Calculated properties

When SnTiSe4 (P-42c, No. 112) is calculated with LDA, the density of states within about 0.4 eV of the Fermi level is 0.260 states/eV per atom.
When Rh3PO7 (R3m) (on the lattice of Co3PO7) is calculated with HSE06, the density of states within about 0.4 eV of the Fermi level is 0.199 states/eV per atom.
We ran PBEsol on Cr2C (dichromium carbide) (Fddd, No. 70) and found that its density of states within about 0.4 eV of the Fermi level is 0.789 states/eV per atom.
We ran r²SCAN on NiPtAg4Cu10 (Pm, No. 6) (uniaxial [001] strain of +1.5%) and found that its density of states within about 0.4 eV of the Fermi level is 0.372 states/eV per atom, its energy relative to the unstrained cell is 1.545 meV/atom and its uniaxial stress, positive in tension is 2.604 GPa.
We ran PBEsol on Pd9AgBi2 (P4/mmm) (at 4 GPa) and found that its density of states within about 0.4 eV of the Fermi level is 0.630 states/eV per atom.
We ran vdW-DF3-opt1 on Nb2SSeTe2 (P3m1, No. 156) (P3m1 ordered phase, 27% dissimilar pairs) and found that its density of states within about 0.4 eV of the Fermi level is 0.810 states/eV per atom.
When Mg2HfZrRh2Ga2 (P-4m2) (P-4m2 order with 100% unlike pairs) is calculated with BEEF-vdW, the density of states within about 0.4 eV of the Fermi level is 0.479 states/eV per atom.
We ran HSE06 on LaY2O4 (Cmcm) (+1.5% biaxial strain in the (001) plane, other dimensions held) (remark: doubtful: the average over energy may be far from the value at the Fermi level itself, and can even change the other way) and found that its density of states within about 0.4 eV of the Fermi level is 0.143 states/eV per atom.